First-principles data

Within HSE06 on r2SCAN geometries, a metal with a share of the trapped electrons at an O vacancy (charge 0) in InGaZnO₄ in a low-density amorphous state at 5.24 g/cm³ (remark: such values missed their lab check; a learned potential made the glass; some sites aren't minima in HSE06; some sites include a lasting rearrangement of the glass) is found to have an average magnitude of C_Q(⁶⁷Zn) over 15 such Zn sites of 32.7 MHz, a smallest magnitude of C_Q = e²qQ/h for ⁶⁷Zn among 15 sites where the species is Zn of 6.7 MHz, a max abs(C_Q) of ⁶⁷Zn over 15 sites where the atom is Zn of 48.3 MHz, a SD (1σ) of abs(C_Q) for ⁶⁷Zn over 15 Zn sites of 11.6 MHz, a size of the quadrupole coupling C_Q of ⁶⁷Zn (mean over the 6 sites where it's bonded to 2 O) of 42.5 MHz and a size of the quadrupole coupling C_Q of ⁶⁷Zn (mean over the 8 sites where it's bonded to 3 O) of 25.4 MHz.